Relaxed structures from a DFT study of an O vacancy holding one H in amorphous SnO2

They can include metastable forms and reference structures, such as a clean host or a free molecule. Learned potentials proposed many of the starting structures, and made any amorphous part.

A periodic cell (HO103Sn52, charge +1), relaxed in r2SCAN:
156
Lattice="12.7492 0 0 0 12.7492 0 0 0 12.7492" pbc="T T T"
O 9.821 5.936 0.102
Sn 4.015 4.033 0.176
O 1.762 7.805 0.217
O 5.782 7.582 0.347
O 6.526 1.045 0.506
Sn 1.137 1.343 0.475
O 5.965 4.531 0.485
Sn 8.922 7.749 0.464
Sn 10.158 2.072 0.566
O 3.256 2.289 0.742
O 8.543 3.339 0.804
O 0.052 5.941 0.778
Sn 12.196 10.046 0.803
O 1.537 10.392 0.924
O 11.841 0.934 1.214
O 6.411 11.361 1.204
O 0.671 3.144 1.358
Sn 1.944 6.211 1.535
O 7.82 9.201 1.457
O 3.77 9.355 1.535
O 7.854 6.321 1.649
Sn 5.807 9.363 1.56
O 3.861 5.505 1.665
O 9.273 0.716 1.796
Sn 5.85 6.074 1.763
O 10.606 10.852 1.813
O 10.787 3.539 2.016
Sn 9.224 4.887 2.046
O 10.123 8.167 1.976
O 2.029 0.534 2.056
Sn 7.296 0.127 2.227
Sn 3.918 1.475 2.43
O 5.304 2.854 2.6
O 0.058 9.251 2.609
Sn 10.898 12.586 2.721
Sn 2.138 9.551 2.766
O 5.651 7.715 2.898
Sn 9.181 9.623 2.943
O 5.235 0.09 2.994
Sn 12.461 3.529 3.091
O 2.156 7.47 3.068
O 0.833 5.163 3.202
O 8.39 3.582 3.437
O 5.899 10.132 3.436
O 8.459 11.559 3.39
O 2.962 11.43 3.552
O 6.078 5.156 3.712
O 12.574 11.74 3.722
O 9.768 5.732 3.807
Sn 1.494 0.114 3.961
O 7.409 1.158 3.988
O 0.07 1.68 4.014
Sn 6.561 3.055 4.095
H 6.866 5.602 4.065
O 2.965 1.613 4.187
Sn 4.806 11.459 4.449
O 10.326 0.482 4.537
O 8.088 8.797 4.498
Sn 12.354 9.694 4.539
O 10.379 9.889 4.566
O 3.051 5.019 4.734
O 11.426 3.628 4.807
Sn 1.431 6.281 4.79
Sn 6.074 8.548 4.769
O 1.653 9.708 4.765
O 12.65 7.672 5.025
Sn 9.448 4.267 5.113
Sn 8.429 12.634 5.241
Sn 4.498 6.171 5.346
O 4.475 9.705 5.48
O 6.643 11.49 5.581
Sn 11.552 1.72 5.679
O 5.209 2.627 5.675
O 2.877 7.378 5.692
O 7.411 3.935 5.786
O 1.624 0.382 5.98
Sn 3.444 1.614 6.136
O 9.608 2.346 6.122
O 4.409 12.6 6.111
Sn 8.98 9.404 6.261
O 10.237 7.823 6.477
Sn 2.805 9.177 6.489
O 0.47 5.775 6.619
O 12.403 9.954 6.569
O 9.131 11.345 6.624
O 6.86 8.696 6.698
O 7.435 1.001 6.776
O 11.872 0.087 7.004
O 9.982 4.938 7.023
Sn 12.385 7.845 7.022
O 2.743 3.147 7.075
Sn 6.509 2.785 7.233
O 4.756 5.784 7.321
Sn 6.102 12.335 7.33
O 11.884 2.775 7.418
O 2.605 10.842 7.447
Sn 0.915 11.767 7.392
O 7.49 6.272 7.841
O 1.443 8.266 7.77
Sn 9.846 2.954 8.027
O 5.17 1.257 8.13
Sn 12.29 4.735 8.056
Sn 9.5 6.786 8.053
Sn 5.859 7.55 8.069
O 4.026 8.409 8.123
O 9.044 8.893 8.425
O 7.97 3.405 8.484
Sn 3.487 4.362 8.461
O 11.548 6.672 8.47
O 9.616 1.107 8.828
O 5.513 3.786 8.811
O 1.741 0.265 8.875
O 7.146 11.724 8.888
Sn 11.091 12.456 8.854
O 12.564 11.064 9.019
O 0.989 3.898 9.081
O 10.793 4.01 9.413
Sn 2.56 7.776 9.438
Sn 7.18 5.036 9.488
O 2.857 5.83 9.516
O 6.334 9.082 9.491
Sn 1.138 1.996 9.675
O 3.135 2.683 9.745
Sn 8.128 9.989 9.847
O 9.668 11.443 9.845
O 9.041 6.125 9.89
O 5.889 6.51 9.981
O 12.232 0.776 10.121
Sn 4.813 1.679 10.096
Sn 8.371 0.29 10.252
O 0.804 7.924 10.27
O 6.83 1.543 10.46
Sn 0.827 11.709 10.721
O 2.22 10.281 10.751
O 4.541 12.69 10.99
O 8.008 4.186 11.098
Sn 10.068 4.887 11.132
O 12.077 5.577 11.058
O 3.786 8.089 11.061
Sn 5.829 8.174 11.217
O 7.642 11.434 11.346
O 5.142 3.055 11.532
O 8.009 8.498 11.474
O 0.924 2.601 11.59
O 1.867 0.244 11.797
O 9.013 1.447 11.767
Sn 0.036 7.282 11.909
O 11.079 3.414 12.121
O 12.166 11.331 12.063
O 5.153 10.002 12.191
Sn 5.897 11.955 12.15
Sn 7.111 2.771 12.253
Sn 0.225 4.257 12.378
O 11.418 8.569 12.437
Sn 2.926 9.447 12.385
O 2.238 4.929 12.542

A periodic cell (HO103Sn52, charge +1), relaxed in HSE06:
156
Lattice="12.7492 0 0 0 12.7492 0 0 0 12.7492" pbc="T T T"
O 9.77 5.931 0.095
Sn 4.041 4.019 0.196
O 1.838 7.722 0.183
O 5.738 7.591 0.341
O 6.585 1.021 0.492
Sn 1.163 1.367 0.51
O 5.95 4.582 0.477
Sn 8.83 7.726 0.452
Sn 10.168 2.067 0.576
O 3.265 2.285 0.767
O 8.543 3.32 0.797
O 0.086 5.936 0.777
Sn 12.05 9.919 0.894
O 1.408 10.272 0.939
O 11.858 0.956 1.221
O 6.43 11.363 1.204
O 0.664 3.147 1.377
Sn 1.962 6.179 1.549
O 7.752 9.158 1.483
O 3.715 9.426 1.534
Sn 5.752 9.376 1.562
O 3.853 5.476 1.697
O 7.839 6.319 1.663
O 9.299 0.727 1.825
Sn 5.824 6.093 1.768
O 10.132 8.328 1.806
O 10.56 10.893 1.875
O 10.784 3.549 2.005
Sn 9.2 4.868 2.032
O 2.042 0.529 2.066
Sn 7.296 0.136 2.223
Sn 3.926 1.482 2.454
O 5.327 2.836 2.597
O 12.734 9.219 2.684
Sn 10.944 12.617 2.733
Sn 2.062 9.544 2.783
O 5.598 7.727 2.886
Sn 9.124 9.653 2.916
O 5.208 0.074 2.992
O 2.125 7.478 3.046
Sn 12.443 3.539 3.093
O 0.847 5.138 3.211
O 8.385 3.583 3.436
O 5.817 10.135 3.437
O 8.384 11.553 3.387
O 2.913 11.413 3.593
O 6.081 5.161 3.702
O 12.572 11.742 3.731
O 9.759 5.716 3.77
Sn 1.479 0.118 3.954
O 7.399 1.159 3.973
O 0.04 1.682 4.008
Sn 6.565 3.061 4.094
H 6.861 5.612 4.054
O 2.962 1.636 4.182
O 8.036 8.811 4.46
O 10.327 9.834 4.528
Sn 4.765 11.473 4.471
O 10.315 0.456 4.551
Sn 12.293 9.63 4.604
O 3.065 5.049 4.728
O 11.401 3.622 4.787
Sn 1.434 6.266 4.791
Sn 6.034 8.567 4.761
O 1.582 9.703 4.794
O 12.64 7.588 5.012
Sn 9.443 4.279 5.102
Sn 8.4 12.604 5.212
Sn 4.488 6.212 5.348
O 4.44 9.725 5.5
O 6.591 11.514 5.577
Sn 11.525 1.724 5.667
O 5.241 2.61 5.678
O 2.862 7.4 5.662
O 7.42 3.931 5.775
O 1.654 0.447 5.935
Sn 3.439 1.659 6.135
O 9.611 2.354 6.119
O 4.395 12.643 6.138
Sn 8.988 9.354 6.216
O 10.13 7.721 6.429
Sn 2.762 9.184 6.483
O 0.481 5.73 6.628
O 12.174 9.745 6.605
O 9.086 11.293 6.56
O 6.852 8.665 6.673
O 7.459 0.997 6.754
O 11.946 0.093 7.008
O 9.948 4.917 7.009
Sn 12.379 7.769 7.008
O 2.846 3.229 7.071
Sn 6.544 2.784 7.225
O 4.767 5.82 7.315
Sn 6.112 12.366 7.322
O 11.875 2.787 7.39
O 2.577 10.845 7.444
Sn 1.091 12.03 7.509
O 1.448 8.228 7.745
O 7.483 6.267 7.863
Sn 9.854 2.971 8.011
Sn 9.482 6.76 8.04
Sn 12.312 4.707 8.069
Sn 5.868 7.559 8.067
O 4.03 8.409 8.099
O 5.244 1.285 8.16
O 11.53 6.63 8.438
O 9.043 8.881 8.413
O 7.987 3.401 8.482
Sn 3.584 4.387 8.472
O 1.999 0.645 8.612
O 9.692 1.124 8.845
O 5.571 3.819 8.802
Sn 11.15 12.463 8.832
O 7.173 11.734 8.857
O 12.714 11.165 9.029
O 0.984 3.895 9.112
O 10.797 4.015 9.405
Sn 2.59 7.743 9.391
Sn 7.199 5.045 9.497
O 2.905 5.82 9.522
O 6.34 9.089 9.485
Sn 1.23 2.041 9.735
O 3.218 2.766 9.815
Sn 8.128 9.998 9.792
O 9.71 11.451 9.79
O 9.056 6.109 9.883
O 5.912 6.53 9.983
O 12.371 0.728 10.084
Sn 4.854 1.681 10.112
Sn 8.42 0.285 10.231
O 0.861 7.891 10.247
O 6.878 1.522 10.455
O 2.135 10.326 10.859
Sn 0.66 11.626 10.937
O 3.789 8.17 11.006
O 4.588 12.71 11.02
O 8.029 4.171 11.088
Sn 10.086 4.89 11.13
O 12.095 5.56 11.082
Sn 5.822 8.194 11.214
O 7.673 11.425 11.3
O 7.98 8.492 11.478
O 0.938 2.604 11.628
O 5.199 3.007 11.585
O 1.783 0.226 11.814
O 9.05 1.422 11.768
Sn 0.118 7.25 11.884
O 11.082 3.417 12.13
Sn 5.944 11.933 12.146
Sn 7.161 2.729 12.223
O 5.175 10.005 12.209
O 11.987 11.291 12.203
Sn 0.226 4.252 12.403
O 11.509 8.528 12.356
Sn 2.888 9.416 12.405
O 2.258 4.886 12.569

A periodic cell (HO103Sn52, charge +1), relaxed in r2SCAN:
156
Lattice="12.7492 0 0 0 12.7492 0 0 0 12.7492" pbc="T T T"
O 9.719 5.942 0.058
Sn 3.961 4.011 0.24
O 1.789 7.786 0.185
O 5.916 4.609 0.441
O 5.826 7.572 0.388
O 6.572 0.995 0.498
Sn 1.115 1.338 0.454
Sn 8.769 7.699 0.494
Sn 10.155 2.057 0.555
O 0.008 5.986 0.737
O 3.137 2.269 0.767
O 8.518 3.313 0.819
Sn 12.229 10.044 0.782
O 1.559 10.381 0.931
O 11.845 0.94 1.225
O 6.395 11.345 1.221
O 0.641 3.152 1.362
Sn 1.888 6.202 1.538
O 7.78 9.2 1.47
O 3.761 9.307 1.534
Sn 5.778 9.359 1.604
O 3.787 5.49 1.672
O 7.812 6.304 1.724
O 9.278 0.697 1.771
O 10.141 8.228 1.807
O 10.627 10.86 1.774
Sn 5.798 6.011 1.881
O 2.007 0.408 1.979
O 10.764 3.507 2.014
Sn 9.226 4.887 2.013
Sn 7.307 0.115 2.239
Sn 3.912 1.386 2.377
O 5.324 2.752 2.408
O 0.075 9.224 2.601
Sn 10.887 12.582 2.717
Sn 2.163 9.522 2.764
O 5.543 7.702 2.906
Sn 9.21 9.652 2.852
O 5.25 0.056 3.026
Sn 12.447 3.533 3.089
O 2.146 7.449 3.072
O 0.755 5.212 3.178
O 8.332 3.667 3.406
O 8.513 11.58 3.4
O 5.968 10.094 3.475
O 2.992 11.377 3.561
O 5.786 5.086 3.729
O 9.9 5.719 3.726
O 12.558 11.696 3.719
Sn 1.477 0.059 3.907
O 7.432 1.248 3.917
O 0.093 1.678 4.018
Sn 6.479 3.153 3.991
O 2.93 1.554 4.107
O 8.149 8.729 4.387
O 10.341 0.541 4.517
Sn 12.405 9.643 4.535
O 10.427 9.872 4.492
Sn 4.861 11.417 4.479
O 2.937 4.884 4.718
Sn 6.109 8.414 4.747
O 11.427 3.647 4.803
Sn 1.465 6.248 4.797
O 1.705 9.605 4.766
Sn 9.419 4.308 5.041
O 12.653 7.624 5.078
Sn 8.434 0.068 5.252
Sn 4.569 5.84 5.285
O 5.202 2.45 5.498
O 4.564 9.65 5.479
O 6.708 11.622 5.572
Sn 11.568 1.758 5.671
O 7.348 4.069 5.739
O 3.032 7.238 5.681
O 1.663 0.223 5.918
Sn 3.429 1.505 6.046
Sn 9.013 9.547 6.044
O 9.58 2.398 6.057
O 4.404 12.509 6.166
Sn 2.921 9.079 6.44
O 7.01 8.981 6.597
O 12.478 9.929 6.562
O 9.209 11.44 6.579
O 0.519 5.756 6.7
O 10.25 8.087 6.686
O 7.419 1.187 6.751
H 7.231 5.751 6.806
O 9.867 5.03 6.946
O 11.922 0.113 6.953
O 4.86 4.728 6.982
O 2.547 2.837 7.107
Sn 6.283 3.018 7.149
Sn 12.479 7.827 7.078
Sn 6.157 12.491 7.319
O 11.801 2.831 7.411
Sn 0.949 11.664 7.365
O 2.631 10.704 7.462
O 7.382 6.287 7.62
O 1.59 8.178 7.733
Sn 9.737 3.019 7.962
Sn 9.525 6.795 8.038
O 4.255 8.225 8.014
O 5.142 1.383 8.085
Sn 12.339 4.695 8.13
Sn 6.267 8.082 8.201
O 7.853 3.54 8.382
Sn 3.35 4.114 8.405
O 11.54 6.66 8.467
O 8.522 8.602 8.642
O 9.597 1.152 8.765
Sn 11.078 12.489 8.755
O 1.703 0.121 8.892
O 7.192 11.858 8.882
O 12.488 11.026 8.976
O 5.449 3.744 9.141
O 1.065 3.818 9.091
O 10.727 4.036 9.366
O 3.2 5.749 9.365
Sn 2.74 7.641 9.358
Sn 7.051 5.004 9.565
O 6.208 9.459 9.695
Sn 1.182 1.859 9.78
O 3.121 2.57 9.799
O 8.922 6.042 9.779
O 9.679 11.449 9.797
O 6.115 6.769 9.853
Sn 8.153 10.063 9.989
O 12.183 0.766 10.071
Sn 4.887 1.719 10.101
O 0.951 7.581 10.123
Sn 8.389 0.351 10.225
O 6.875 1.616 10.49
Sn 0.778 11.675 10.669
O 2.1 10.193 10.77
O 4.606 12.685 10.935
O 12.011 5.577 11.033
O 3.816 8.08 11.034
O 7.96 4.189 11.135
Sn 10.009 4.885 11.101
Sn 5.822 8.242 11.291
O 7.688 11.509 11.391
O 7.967 8.541 11.52
O 1.797 0.366 11.61
O 0.806 2.617 11.606
O 9.079 1.448 11.734
O 5.077 2.9 11.717
Sn 0.109 7.271 11.821
O 11.017 3.455 12.13
O 12.213 11.437 12.131
O 5.097 10.028 12.233
Sn 5.906 11.97 12.167
Sn 7.057 2.787 12.319
O 11.583 8.652 12.271
Sn 0.159 4.274 12.398
Sn 2.919 9.436 12.381
O 2.189 4.915 12.529

A periodic cell (HO103Sn52, charge +1), relaxed in HSE06:
156
Lattice="12.7492 0 0 0 12.7492 0 0 0 12.7492" pbc="T T T"
O 9.693 5.94 0.044
O 1.828 7.755 0.18
Sn 3.948 3.988 0.294
O 5.822 7.569 0.383
O 6.611 1.003 0.486
Sn 1.109 1.347 0.475
Sn 10.161 2.035 0.53
O 5.905 4.58 0.479
Sn 8.733 7.686 0.496
O 0.031 5.987 0.743
O 3.124 2.255 0.804
O 8.529 3.29 0.785
Sn 12.233 10.049 0.789
O 1.556 10.344 0.934
O 11.848 0.941 1.229
O 6.406 11.354 1.214
O 0.619 3.148 1.376
Sn 1.897 6.193 1.546
O 7.758 9.188 1.477
O 3.756 9.321 1.536
Sn 5.768 9.361 1.605
O 3.796 5.496 1.676
O 7.804 6.276 1.701
O 9.292 0.699 1.776
O 10.117 8.253 1.762
O 10.642 10.871 1.789
Sn 5.796 6.017 1.89
O 1.978 0.41 2.002
O 10.759 3.504 1.995
Sn 9.214 4.86 1.996
Sn 7.314 0.121 2.215
Sn 3.89 1.361 2.399
O 5.292 2.729 2.415
O 0.072 9.25 2.613
Sn 10.895 12.594 2.719
Sn 2.154 9.518 2.764
Sn 9.205 9.655 2.831
O 5.557 7.705 2.901
O 5.221 0.034 3.014
Sn 12.426 3.54 3.092
O 2.129 7.447 3.063
O 0.776 5.188 3.198
O 8.312 3.653 3.382
O 8.49 11.568 3.375
O 5.909 10.091 3.474
O 2.964 11.384 3.589
O 5.777 5.076 3.718
O 9.868 5.696 3.7
O 12.54 11.707 3.744
Sn 1.452 0.062 3.928
O 7.414 1.231 3.886
O 0.068 1.686 4.037
Sn 6.466 3.148 3.97
O 2.905 1.556 4.112
O 8.118 8.748 4.356
O 10.316 0.534 4.515
Sn 12.403 9.63 4.544
O 10.426 9.818 4.468
Sn 4.834 11.423 4.491
O 2.966 4.91 4.735
Sn 6.086 8.426 4.744
O 11.391 3.64 4.779
Sn 1.484 6.245 4.802
O 1.701 9.591 4.756
Sn 9.395 4.304 5.025
O 12.668 7.613 5.085
Sn 8.403 0.024 5.205
Sn 4.594 5.858 5.295
O 5.21 2.436 5.482
O 4.559 9.662 5.502
O 6.663 11.627 5.562
Sn 11.528 1.764 5.667
O 7.346 4.054 5.702
O 3.03 7.251 5.676
O 1.66 0.229 5.929
Sn 3.427 1.518 6.028
Sn 9.008 9.511 6.004
O 9.574 2.429 6.057
O 4.402 12.539 6.186
Sn 2.909 9.079 6.438
O 9.16 11.396 6.506
O 7.025 8.928 6.585
O 12.481 9.902 6.564
O 7.437 1.177 6.694
O 0.522 5.743 6.696
O 10.229 8.084 6.695
H 7.213 5.779 6.826
O 9.814 5.042 6.927
O 11.909 0.134 6.975
O 4.901 4.701 6.975
O 2.604 2.854 7.106
Sn 6.306 3.015 7.112
Sn 12.499 7.811 7.074
Sn 6.171 12.519 7.303
O 11.778 2.861 7.38
O 2.595 10.701 7.442
Sn 0.939 11.689 7.384
O 7.37 6.291 7.644
O 1.6 8.166 7.739
Sn 9.733 3.049 7.952
Sn 9.529 6.787 8.034
O 4.271 8.22 8.02
O 5.223 1.426 8.101
Sn 12.371 4.676 8.13
Sn 6.282 8.092 8.216
O 7.838 3.544 8.367
Sn 3.422 4.092 8.411
O 11.548 6.643 8.434
O 8.51 8.587 8.67
O 9.601 1.181 8.761
Sn 11.095 12.542 8.794
O 1.692 0.122 8.917
O 7.175 11.9 8.877
O 12.487 11.066 8.988
O 1.057 3.769 9.093
O 5.452 3.775 9.184
O 10.728 4.062 9.349
O 3.155 5.732 9.31
Sn 2.761 7.625 9.347
Sn 7.058 5.013 9.562
O 6.226 9.467 9.7
Sn 1.212 1.855 9.826
O 3.153 2.546 9.779
O 8.934 6.028 9.766
O 9.664 11.465 9.75
O 6.132 6.781 9.864
Sn 8.164 10.067 9.985
O 12.204 0.793 10.093
Sn 4.932 1.742 10.111
O 0.994 7.595 10.149
Sn 8.395 0.362 10.219
O 6.909 1.649 10.548
Sn 0.787 11.68 10.684
O 2.12 10.23 10.807
O 4.652 12.717 10.946
O 3.831 8.103 11.012
O 7.951 4.198 11.134
Sn 10.018 4.889 11.099
O 12.022 5.582 11.059
Sn 5.829 8.255 11.294
O 7.689 11.51 11.364
O 7.964 8.549 11.532
O 1.777 0.384 11.625
O 0.823 2.632 11.635
O 9.213 1.353 11.698
O 5.046 2.901 11.745
Sn 0.143 7.265 11.829
O 11.016 3.468 12.132
O 12.229 11.43 12.138
O 5.108 10.029 12.246
Sn 5.929 11.967 12.163
O 11.645 8.653 12.281
Sn 7.006 2.843 12.351
Sn 0.151 4.274 12.42
Sn 2.921 9.419 12.385
O 2.194 4.889 12.574

A periodic cell (HO103Sn52, charge +1), relaxed in r2SCAN:
156
Lattice="12.7492 0 0 0 12.7492 0 0 0 12.7492" pbc="T T T"
O 9.759 5.931 0.084
O 1.799 7.765 0.173
Sn 4.035 3.964 0.337
Sn 1.117 1.308 0.433
O 5.835 7.576 0.411
O 6.596 0.98 0.489
O 5.978 4.592 0.501
Sn 8.844 7.725 0.51
Sn 10.175 2.042 0.56
O 3.151 2.206 0.729
O 0.035 5.957 0.736
Sn 12.212 10.019 0.798
O 8.526 3.292 0.853
O 1.557 10.348 0.919
O 11.856 0.9 1.194
O 6.373 11.329 1.219
O 0.653 3.113 1.345
Sn 1.929 6.183 1.524
O 7.812 9.202 1.503
O 3.783 9.313 1.523
Sn 5.802 9.339 1.622
O 3.837 5.492 1.712
O 7.86 6.323 1.747
O 9.294 0.664 1.754
O 10.622 10.834 1.806
Sn 5.85 6.021 1.906
O 10.152 8.208 1.905
O 1.993 0.372 1.969
Sn 9.252 4.877 1.992
O 10.751 3.425 2.079
Sn 7.322 0.092 2.219
Sn 3.893 1.31 2.345
O 5.239 2.756 2.384
O 0.078 9.203 2.6
Sn 2.166 9.5 2.75
Sn 10.906 12.568 2.714
Sn 9.206 9.629 2.944
O 5.275 0.058 3.043
O 5.587 7.694 2.96
Sn 12.483 3.502 3.073
O 2.161 7.435 3.059
O 0.794 5.178 3.152
O 8.493 11.581 3.413
O 8.311 3.764 3.487
O 5.978 10.089 3.492
O 3.011 11.37 3.544
O 10.053 5.689 3.657
O 12.563 11.675 3.713
O 5.814 5.067 3.775
Sn 1.481 0.028 3.906
O 7.453 1.268 3.885
Sn 6.451 3.118 3.932
O 0.086 1.635 3.991
O 2.936 1.535 4.088
O 10.341 0.531 4.51
O 8.158 8.761 4.505
Sn 12.39 9.626 4.53
Sn 4.861 11.403 4.485
O 10.421 9.898 4.562
O 2.935 4.862 4.734
O 11.551 3.646 4.836
Sn 1.453 6.219 4.784
Sn 6.139 8.442 4.807
O 1.698 9.623 4.75
Sn 9.591 4.328 5.012
O 12.677 7.61 5.047
Sn 8.433 0.037 5.237
Sn 4.546 5.847 5.296
O 5.239 2.477 5.501
O 4.554 9.641 5.499
O 6.707 11.608 5.577
Sn 11.584 1.727 5.666
O 3.009 7.231 5.661
O 7.38 4.106 5.831
O 1.666 0.215 5.912
Sn 3.433 1.501 6.024
O 9.588 2.43 6.003
H 7.144 5.024 6.057
Sn 9.042 9.511 6.238
O 4.417 12.519 6.158
Sn 2.878 9.062 6.427
O 10.266 7.905 6.523
O 12.462 9.898 6.558
O 9.201 11.46 6.61
O 7.41 1.195 6.732
O 0.481 5.723 6.666
O 6.989 8.945 6.705
O 11.924 0.086 6.934
O 9.89 4.995 6.941
O 4.863 4.74 7
Sn 12.437 7.78 7.047
O 2.582 2.828 7.107
Sn 6.237 2.978 7.232
Sn 6.173 12.472 7.323
O 11.787 2.789 7.415
Sn 0.94 11.645 7.357
O 2.622 10.687 7.453
O 1.544 8.151 7.72
O 7.415 6.33 7.759
Sn 9.726 3.007 7.938
Sn 9.492 6.804 8.029
O 4.165 8.203 8.022
O 5.143 1.345 8.11
Sn 12.317 4.676 8.122
Sn 6.122 7.88 8.157
O 7.849 3.505 8.393
Sn 3.345 4.113 8.428
O 11.529 6.628 8.465
O 8.999 8.884 8.493
O 9.588 1.149 8.742
Sn 11.074 12.487 8.74
O 1.699 0.108 8.872
O 7.197 11.833 8.885
O 12.483 11.016 8.963
O 5.45 3.728 9.143
O 1.051 3.783 9.064
O 3.071 5.753 9.346
O 10.711 4.016 9.363
Sn 2.67 7.659 9.381
Sn 7.108 5.054 9.521
O 6.34 9.285 9.608
Sn 1.175 1.837 9.762
O 3.115 2.563 9.812
O 8.982 6.116 9.84
O 9.707 11.495 9.838
O 5.987 6.668 9.941
Sn 8.213 10.044 9.931
O 12.179 0.75 10.065
Sn 4.881 1.724 10.132
Sn 8.399 0.339 10.224
O 0.889 7.7 10.159
O 6.877 1.594 10.471
Sn 0.77 11.642 10.657
O 2.14 10.205 10.754
O 12.055 5.554 11.022
O 3.823 8.079 11.02
O 4.6 12.691 10.963
O 7.993 4.196 11.108
Sn 10.039 4.89 11.101
Sn 5.852 8.213 11.29
O 7.696 11.473 11.367
O 8.016 8.519 11.512
O 1.786 0.331 11.596
O 0.808 2.592 11.589
O 9.059 1.478 11.735
O 5.125 2.915 11.735
Sn 0.084 7.263 11.847
O 12.201 11.37 12.11
Sn 5.924 11.94 12.148
O 11.034 3.469 12.167
O 5.127 10.006 12.187
Sn 7.119 2.765 12.28
O 11.511 8.592 12.344
Sn 0.207 4.258 12.386
Sn 2.934 9.42 12.366
O 2.246 4.864 12.583

A periodic cell (HO103Sn52, charge +1), relaxed in HSE06:
156
Lattice="12.7492 0 0 0 12.7492 0 0 0 12.7492" pbc="T T T"
O 9.721 5.925 0.079
O 1.852 7.727 0.166
Sn 4.042 3.94 0.363
O 5.828 7.578 0.407
O 6.619 0.965 0.472
Sn 1.113 1.321 0.453
O 5.96 4.585 0.52
Sn 8.786 7.703 0.514
Sn 10.17 2.044 0.559
O 0.066 5.958 0.742
O 3.15 2.196 0.755
O 8.522 3.285 0.841
Sn 12.218 10.028 0.804
O 1.554 10.307 0.92
O 11.847 0.915 1.208
O 6.388 11.32 1.209
O 0.632 3.112 1.361
Sn 1.945 6.164 1.532
O 7.785 9.181 1.52
O 3.777 9.33 1.525
Sn 5.789 9.333 1.627
O 3.836 5.477 1.725
O 7.839 6.299 1.74
O 9.297 0.669 1.757
O 10.13 8.236 1.839
O 10.634 10.845 1.815
Sn 5.833 6.017 1.912
O 1.966 0.387 1.994
Sn 9.226 4.859 1.993
O 10.748 3.446 2.06
Sn 7.319 0.086 2.199
Sn 3.875 1.295 2.365
O 5.221 2.731 2.394
O 0.072 9.238 2.616
Sn 2.154 9.494 2.749
Sn 10.901 12.576 2.715
Sn 9.206 9.625 2.921
O 5.242 0.028 3.018
O 2.138 7.434 3.046
O 5.585 7.689 2.952
Sn 12.464 3.509 3.08
O 0.802 5.16 3.173
O 8.479 11.568 3.386
O 8.298 3.733 3.486
O 5.925 10.081 3.491
O 2.981 11.378 3.568
O 9.99 5.682 3.655
O 12.543 11.695 3.739
O 5.808 5.053 3.768
Sn 1.458 0.036 3.928
O 7.425 1.243 3.858
Sn 6.438 3.11 3.919
O 0.074 1.653 4.024
O 2.923 1.533 4.098
O 10.315 0.532 4.507
O 8.132 8.774 4.474
Sn 12.39 9.624 4.543
O 10.421 9.847 4.538
Sn 4.833 11.404 4.49
O 2.954 4.892 4.743
O 1.696 9.608 4.741
O 11.502 3.64 4.811
Sn 1.465 6.224 4.786
Sn 6.115 8.444 4.799
Sn 9.56 4.33 5.015
O 12.686 7.607 5.056
Sn 8.404 0.003 5.196
Sn 4.563 5.866 5.301
O 5.257 2.466 5.496
O 4.548 9.65 5.515
O 3.006 7.246 5.65
O 6.669 11.618 5.561
Sn 11.544 1.736 5.665
O 7.38 4.119 5.821
O 1.669 0.216 5.925
Sn 3.439 1.506 6.014
O 9.581 2.454 6.015
H 7.135 5.029 6.051
Sn 9.027 9.483 6.195
O 4.417 12.537 6.167
Sn 2.868 9.063 6.423
O 10.255 7.918 6.546
O 9.159 11.418 6.538
O 12.474 9.883 6.564
O 7.424 1.186 6.694
O 0.485 5.716 6.66
O 6.996 8.91 6.684
O 9.857 5.012 6.93
O 11.915 0.112 6.959
O 4.887 4.72 6.982
Sn 12.455 7.772 7.046
O 2.636 2.833 7.11
Sn 6.256 2.981 7.215
Sn 6.186 12.492 7.306
O 11.77 2.822 7.388
O 2.594 10.682 7.442
Sn 0.94 11.67 7.379
O 1.558 8.138 7.723
O 7.419 6.341 7.783
Sn 9.73 3.039 7.937
Sn 9.498 6.803 8.033
O 4.187 8.179 8.014
O 5.194 1.365 8.117
Sn 12.344 4.668 8.118
Sn 6.144 7.892 8.167
O 7.849 3.517 8.379
Sn 3.411 4.094 8.423
O 11.54 6.618 8.437
O 8.973 8.87 8.513
O 9.604 1.183 8.759
Sn 11.101 12.543 8.781
O 1.689 0.12 8.898
O 7.198 11.851 8.863
O 12.489 11.062 8.982
O 1.046 3.748 9.058
O 5.467 3.742 9.145
O 3.066 5.725 9.308
O 10.722 4.044 9.352
Sn 2.702 7.625 9.361
Sn 7.12 5.062 9.519
O 6.35 9.29 9.612
Sn 1.201 1.845 9.8
O 3.144 2.553 9.801
O 8.997 6.104 9.834
O 9.701 11.52 9.805
O 6.011 6.678 9.949
Sn 8.215 10.055 9.917
O 12.197 0.787 10.092
Sn 4.907 1.727 10.136
Sn 8.403 0.347 10.21
O 0.946 7.668 10.172
O 6.896 1.605 10.466
Sn 0.779 11.653 10.682
O 2.139 10.23 10.797
O 3.837 8.103 10.99
O 4.639 12.703 10.968
O 7.997 4.192 11.097
Sn 10.049 4.897 11.105
O 12.06 5.561 11.059
Sn 5.856 8.221 11.291
O 7.694 11.475 11.335
O 8.001 8.523 11.526
O 1.772 0.352 11.615
O 0.824 2.608 11.615
O 9.065 1.461 11.738
O 5.137 2.902 11.75
Sn 0.135 7.256 11.853
O 12.219 11.39 12.133
Sn 5.938 11.924 12.146
O 11.032 3.469 12.165
O 5.128 10.003 12.192
Sn 7.132 2.753 12.264
O 11.604 8.607 12.335
Sn 0.201 4.258 12.409
Sn 2.939 9.4 12.368
O 2.256 4.833 12.617
